Simulation summary

Compound; Space group; Case; Theory; Remark; Theoretical band gap [eV]; experiment
Lu2Mn3NiGe4; C222; -; DFT (LDA); -; 0.0; -
TiSnTe4; #10; external pressure of 1.5 GPa; HSE06+D3(BJ); -; 0.0; -
InHgZrHf; #139; external pressure of 15 GPa; rMS-RPBEl; -; 0.0; -
ordered In0.25Ga0.75P0.5Sb0.5; #115; (001)-plane biaxial strain: -3%, cell clamped out of plane; r²SCANh; -; 1.0; -
MgGeP2; #33; -; hybrid DFT (HSE06); -; 2.1; MgGeP2 (sphalerite, F-43m): band gap 2.0 eV
Bi2Mg2Ca; #164; external pressure of 1 GPa; hybrid DFT (HSE06); -; 1.2; -
Rb2LiRhBr6; P-3m1; +3% uniaxial strain along [11-20], other dimensions held; DD-r²SCANH; -; 4.3; -
Bi3In4Sb; #215; -; DFT-PBEsol; -; 0.0; -
Cu3AgIn; Cm; at 20 GPa; PBEsol+SOC; -; 0.0; -
EuOH; #166; -; hybrid DFT (HSE06); -; 2.5; -
WTiSi; Pmmn; on the lattice of WMoSi; HISS+SOC; -; 0.0; -
CdRbCl3; #194; biaxial ε_∥ = -0.75%, (10-10) plane; optB86b-vdW; -; 3.5; -
Pb3GeO8; #148; using the Sn3GeO8 cell parameters; HISS+SOC; -; 2.3; -
3R-WSe2; #160; -; DFT (LDA); -; 0.9; WSe2 (P63/mmc): band gap 1.2 eV (n-type)
InYSe2; #166; -; DFT-PBEsol; doubtful: it relaxed to a cell whose proportions differ from the given one's by over 8%; 0.4; -
RuCaO4F; #12; -; DFT-PBEsol; -; 0.0; -
ScRbGeCl6; #149; biaxial ε_∥ = -0.75%, (10-10) plane; GW (G0W0 from PBE); -; 5.8; -
CdI2-type HfS2; -; -; DFT (LDA); -; 0.9; band gap 1.96 eV (n-type)
RbHS; #36; external pressure of 3 GPa; DD-r²SCANH; -; 6.3; -
In2K2As2O; #12; -; DFT-PBEsol; -; 0.7; -
Zn3CaSe4; #6; -; DSH; -; 3.0; -
AlInMgS4; #82; -; HSE03; -; 3.4; -
stannite ZnAg2GeSe4; -; -; hybrid DFT (HSE06); -; 0.8; -
WTaSe3S; #6; biaxial ε_∥ = +0.75%, (001) plane; HSE06+D3(BJ); -; 0.0; -